{"formula": "amorphous SiO2 with 4.1 OH per nm²", "case": "reaction O-H* + HfCp(NMe2)3 → O-Hf(NMe2)3* + CpH (HfCp(NMe2)3 = (cyclopentadienyl)tris(dimethylamido)hafnium), 1.45 nm² cell, gas at 10 Pa", "xc": "transition-state theory on rev-vdW-DF2//r2SCAN+rVV10", "remark": "this method missed its lab check on sticking probabilities; a lower path may exist; one patch of a glass that a learned potential made; the slab has a lower form; with estimated vibrations", "log10 of the rate constant of the reaction from the adsorbed state in s⁻¹ (250 °C)": -3.8}
{"formula": "clean W(110) surface", "case": "C atom (in C2H5; bonded to 3 H and C, and to W of the surface) of reacted GaEt3 (split into C4H10Ga (on W) and C2H5 (on W)), at a coverage of 0.88/nm²", "xc": "r2SCAN ΔSCF on r2SCAN+rVV10 geometries", "remark": "not checked against measurements; other products may be lower", "core-level C 1s binding-energy shift (relative to C bonded to 3 H and C in gaseous GaEt3, after adding the adsorbate-free surface's work function) [eV]": -0.11, "initial-state part of the C 1s shift (relative to C bonded to 3 H and C in gaseous GaEt3, after adding the adsorbate-free surface's work function) [eV]": 2.75, "final-state (screening) part of the C 1s shift (relative to C bonded to 3 H and C in gaseous GaEt3, after adding the adsorbate-free surface's work function) [eV]": -2.86}
{"formula": "4H-silicon carbide", "case": "nitrogen interstitial next to the oxygen interstitial (Nᵢ–Oᵢ), 4H polytype, charge +2, spin 1/2, about Cs symmetry, nucleus: Si with 4 C at 1.86 to 1.97 Å, 2.81 Å from the atom with the most spin, mean of 2 alike", "xc": "DD-PBE0 on HSE06 geometries", "remark": "the isotropic part lacks core polarization", "isotropic ²⁹Si hyperfine coupling a [MHz]": -41.3, "axial ²⁹Si hyperfine coupling b (A∥ = a + 2b) [MHz]": -8.87}
{"formula": "the gas-phase reaction SiF3(NHEt) → SiHF3 + HN=CHMe", "xc": "ωB97M(2)//PBE0-D3(BJ)", "remark": "not checked against measurements", "reaction enthalpy at 298 K [kJ/mol]": 163.2}
{"formula": "zinc-blende boron phosphide", "sg": "F-43m", "case": "ruthenium interstitial (Ruᵢ)", "xc": "r2SCAN with HSE06 band edges", "remark": "a lower state may be missing; a charge may not be stable", "highest stable charge [e]": 2}
{"formula": "AlN(10-10) with NH₂ on every surface Al and H on every surface N, one per atom", "case": "reaction N-H* + N-AlMeCl* → (N)2AlCl* + CH4 (later ligand exchange; following N-H* + AlMe2Cl → N-AlMeCl* + CH4; the grafted Al is bonded to one N and one NH2 of the surface), 0.93 nm² slab cell", "xc": "rev-vdW-DF2//r2SCAN+rVV10", "remark": "not checked against measurements", "reaction energy (to the separated products, at the best site found) [eV]": 0.40}
{"formula": "an adatom of Y on free-standing monolayer 1T-SnS2", "xc": "HSE06", "remark": "such sites, shapes and spins missed their lab check", "net spin moment (charge +2) [μB]": 1, "distance from the Y atom to its nearest neighbour, S (charge +2) [Å]": 2.54, "height of the Y atom above the sheet's outer atomic plane (charge +2) [Å]": 1.24, "Bader charge of the Y atom (charge +2) [e]": 1.95, "net spin moment (charge +1) [μB]": 0.0, "distance from the Y atom to its nearest neighbour, S (charge +1) [Å]": 2.58}
{"formula": "titanium mononitride", "sg": "Fm-3m", "case": "B trapped at a vacancy of N, B coordinated by 6 Ti", "xc": "r2SCAN", "shortest B-Ti distance [Å]": 2.13, "distance of B from the nearest ideal N site (a vacated one) [Å]": 0.00}
{"formula": "otherwise clean Si0.75Ge0.25(001)-2×1", "case": "reaction Cl* + H* → HCl(g) (recombinative desorption) at the two atoms of one dimer (Si-Cl and Si-H), 2.41 nm² cell", "xc": "transition-state theory on rev-vdW-DF2//r2SCAN+rVV10", "remark": "r2SCAN+rVV10 missed its lab check on barriers; a higher saddle may lie on the way; one random arrangement of the alloy; the products lie above the transition state; the saddle may be that of another motion; the surface rearranged as it relaxed", "log10 of the rate constant of crossing the barrier in s⁻¹ (400 °C)": -2.8, "log10 of the rate constant of crossing the barrier in s⁻¹ (600 °C)": 1.2, "log10 of the rate constant of crossing the barrier in s⁻¹ (800 °C)": 3.7, "log10 of the rate constant of crossing the barrier in s⁻¹ (1000 °C)": 5.5}
{"formula": "wurtzite gallium(III) nitride", "sg": "P6₃mc", "case": "nitrogen vacancy defect (VN), spin state with total moment 0 μB for defect charge +1 and 1 μB for defect charge 0", "xc": "HSE06", "remark": "from an extrapolated curve; such barriers missed their lab check, and real ones can be far lower", "Marcus capture barrier (electron capture at charge +1) [eV]": 0.13, "Marcus capture barrier (hole capture at charge 0) [eV]": 1.98}
{"formula": "2×1-reconstructed silicon (001) surface passivated with chlorine", "case": "reaction AsH3(g) + Cl* → AsH2* + HCl(g) (exchange with a surface group; the two bonds swap partners) at a surface Si atom, periodic cell with a 2.36 nm² cross section", "xc": "transition-state theory on HSE06-D3(BJ)//r2SCAN+rVV10 with a CCSD(T) cluster correction", "remark": "not checked against measurements", "log10 of the rate of crossing the barrier in s⁻¹ (from the gas at 1 Torr, per free site, 400 °C)": -6.2, "log10 of the rate of crossing the barrier in s⁻¹ (from the gas at 1 Torr, per free site, 600 °C)": -4.1, "log10 of the rate of crossing the barrier in s⁻¹ (from the gas at 1 Torr, per free site, 800 °C)": -2.7, "log10 of the rate of crossing the barrier in s⁻¹ (from the gas at 1 Torr, per free site, 1000 °C)": -1.7}
{"formula": "fifth intermediate in the aqueous cleavage of the Si-N bond of SiF2-NH in the ring SiF2NH(SiH2NH)2 (a cluster model of silicon nitride) by acid hydrolysis with H3O⁺", "case": "3 further explicit waters, etchant at 1 mol/L, associative path; at this point: adduct", "xc": "B3LYP-D4/C-PCM", "Si-N distance (bond to the leaving group) [Å]": 1.998, "Si-O distance (new bond) [Å]": 1.624, "angle between the new bond and the bond to the leaving group [degrees]": 92}